Computed values

Formula  Symmetry  System  Theory  Remark  Result
reaction Ir(C2H4)2(Cp)* + O* → Ir(cyclo[CCHCHCHCH])(C2H4)2* + OH* on Ir(111) precovered with 7.4 O per nm²  -  1.61 nm² cell  optB88-vdW//rev-vdW-DF2  the same calculation in rev-vdW-DF2 missed its lab check on clean surfaces' barriers; the clean surface was searched harder than the layer; the clean surface's cell may differ in width  transition-state destabilisation relative to the clean surface, both energies referenced to the gas (positive = less stable) 0.48 eV
surface reaction Ni(CO)$_{2}$_ads → Ni(CO)_ads + CO_ads on Ni$_{2}$Al$_{3}$(10-11), Al termination  -  -  harmonic transition-state theory on r2SCAN+rVV10//rev-vdW-DF2  the same calculation in rev-vdW-DF2 missed its lab check on barriers  log10 of the forward rate constant in s⁻¹ at 200 °C 1.4; log10 of the forward rate constant in s⁻¹ at 300 °C 3.4; log10 of the forward rate constant in s⁻¹ at 400 °C 4.8; log10 k$_{b}$ (s⁻¹ per site, unit coverages) at 300 °C 6.9
a-Ga-Zn-O (cation ratio Ga:Zn = 1:1)  -  13 O atoms (those within 4 Å of the defect) at an O vacancy (charge +2; the missing O was bonded to 1 Ga and 2 Zn; nearest metals Zn at 1.9 Å, Ga at 2.4 Å, Zn at 2.4 Å, Ga at 2.7 Å and Zn at 2.8 Å)  r2SCAN  not checked against measurements; a learned potential made the glass; without the cell's charged background, about 0.2 eV higher per unit of positive charge  mean O 1s ΔBE (initial state, same atoms, defective minus defect-free) 0.22 eV
near-interface V_N–H defect in the SiO$_{2}$/GaN(1-100) stack  -  0.5 Å into the GaN from interface 1  HISS  one site in one model; shallow levels aren't counted; the passivant doesn't stay bonded at the defect; includes a wider rearrangement of the stack; its depth differs with its charge  thermodynamically stable charge state for E$_{F}$ at the GaN valence band maximum 4 e; stable charge state for the Fermi level at the GaN conduction band minimum -2 e
h-boron nitride  -  pair made of a nitrogen vacancy defect and carbon on the nitrogen site, at the measured lattice, charge +1, spin 1/2, about Cs symmetry, nucleus: N with 3 B at 1.41 to 1.49 Å, 2.5 Å from the atom with the most spin  r2SCAN on HSE06 geometries  in a test radical the isotropic part was over 25% off the all-electron value  a$_{iso}$(¹⁴N) 3.74 MHz; dipolar hyperfine coupling T of ¹⁴N (A∥ = A$_{iso}$ + 2T) 3.31 MHz
adsorbate-free β-Ga$_{2}$O$_{3}$(010)  -  surface Ga atom (bonded to 4 O; level with the adsorbate-free surface's top heavy atom; one of 2 alike) beside intact adsorbed acetic acid, coverage 0.73 per nm²  HSE06 ΔSCF on r2SCAN+rVV10 geometries  its lab check passed, but had no case like this; the surface is metastable, as it has a lower form; its calibration, in a metal, may not carry over; at best metastable, as a reacted form is lower; a bond of the surface opens  Ga 2p3/2 BE (vs. E$_{vac}$ of the adsorbate-free surface, one-point calibration to experiment) 1123.22 eV
Pd(111) + 15.3 Br/nm² (adsorbed on the bare surface)  -  removal of one surface atom as Pd(g), 0.79 nm² cell  rev-vdW-DF2//r2SCAN+rVV10  not checked against measurements; a rebuilt layer, which a real surface needn't reach; an upper bound; its electronic state is in doubt; r2SCAN+rVV10's magnetism here may be an artefact  removal energy of the most easily removed site found, with surface species providing any ligands 4.05 eV
monoclinic hafnium oxide  P2$_{1}$/c, #14  pair made of sulfur on the oxygen site and nitrogen on the oxygen site, charge 0, spin 1/2, on the O site with 4 Hf at a mean 2.20 Å and the O site with 3 Hf at a mean 2.08 Å, about C1 symmetry, nucleus: O with 4 Hf at 2.14 to 2.25 Å, 2.61 Å from the atom with the most spin  DD-PBE0 on HSE06 geometries  this charge is never the stable one  ¹⁷O isotropic hyperfine coupling constant -8.18 MHz; anisotropic ¹⁷O hyperfine coupling constant b (A∥ = a + 2b) -4.04 MHz; ¹⁷O quadrupole coupling constant -0.63 MHz; atomic spin population (Voronoi partitioning) 0.024 electrons
H_i in a-In-W-O (In:W = 5:1)  -  165-atom sample no. 1, Fermi level at the conduction band minimum, against ½H2  HSE06 (relaxed in HSE06)  a learned potential made the glass; not checked against measurements; includes a lasting rearrangement of the glass  formation energy of the charge -1 defect at its most stable site as an OH group with two electrons trapped alongside -0.64 eV
tetragonal rutile tin dioxide  -  manganese on the tin site, charge 0, spin 3/2, about D2h symmetry, nucleus: Sn with 6 O at 2.05 to 2.09 Å, 3.67 Å from the atom with the most spin, mean of 4 alike  HSE06  the isotropic part lacks core polarization  smallest-magnitude ¹¹⁹Sn A-tensor principal component -14.5 MHz; intermediate-magnitude principal value of the ¹¹⁹Sn hyperfine tensor -14.5 MHz; A(¹¹⁹Sn) principal value (largest in magnitude) -17.1 MHz
wurtzite aluminum nitride  P6$_{3}$mc, #186  pair made of lithium on the aluminum site and germanium on the aluminum site, charge +1, spin 1, about C1 symmetry, nucleus: Al with 4 N at 1.86 to 1.89 Å, 1.89 Å from the atom with the most spin  r2SCAN on HSE06 geometries  the ground state is unsure  atomic spin population (Voronoi partitioning) -0.004 electrons
amorphous SiBCN (hydrogen content 8 at.%, cell composition Si$_{28}$B$_{24}$N$_{54}$C$_{8}$H$_{10}$)  -  reaction Si-C + CH3OH → Si-OCH3 + H-C of one molecule with one Si-C bond, at one 1.81 Å bond picked as typical, with the attacked Si bonded to 2 N and 2 C, and the leaving C to 2 B and 2 Si at angles of 81°, 104° and 132° to the bond  r2SCAN+rVV10  the glass is a bond-switching model; this glass's gap and easiest reactions may be those of defects; the attacked bond doesn't fully break  calculated E$_{g}$ (Γ point, TS) 2.69 eV; calculated Γ-point electronic gap of the cell in the reaction's final state 2.67 eV
the first transition state in the aqueous cleavage of the In-P bond of In(OH)2(H2O)-PH2 (a cluster model of InP) by acid hydrolysis with H3O⁺  -  6 further explicit waters, etchant at 1 mol/L, hydrolysis; at this point: H transfer  B3LYP-D4/C-PCM  -  In-P bond distance (bond to the leaving group) 2.530 Å; imaginary frequency magnitude 1118 cm-1
Ga dangling bond (backed by two As and one O) with added O near the interface of Al2O3 on cation-terminated In0.5Ga0.5As(001)  -  0.4 Å into the In0.5Ga0.5As from interface 1, the upper cation-terminated (001) face of In0.5Ga0.5As against Al2O3  HSE06  one site in one model; shallow levels aren't counted; a lower structure may be missing; the passivant also bonds to other atoms; includes a wider rearrangement of the stack  thermodynamically stable charge state for E$_{F}$ at the In$_{0.5}$Ga$_{0.5}$As valence band maximum 1 e; stable charge state for the Fermi level at the In$_{0.5}$Ga$_{0.5}$As conduction band minimum -1 e
clean Ni(111) single-crystal surface  -  ordered monolayer of the alcohol C10H5F17O (R-OH → RO* + ½ H2, R = 1H,1H,2H,2H-perfluorodecyl), 3.21 molecules per nm², 1 per cell  BEEF-vdW on rev-vdW-DF2 geometries  this kind of calculation missed its lab check; such changes were mostly too negative  WF shift vs. uncoated substrate -0.39 eV
cubic Y2O3  Ia-3  Ge on Y's site next to a vacancy of Y, charge -1, spin 1/2, on the Y site with 6 O at a mean 2.28 Å and the Y site with 6 O at a mean 2.28 Å, about C1 symmetry, nucleus: Y with 6 O at 2.24 to 2.33 Å, 5.05 Å from the atom with the most spin  DD-PBE0 on HSE06 geometries  this charge is never the stable one  atomic spin population (Voronoi partitioning) 0.001 electrons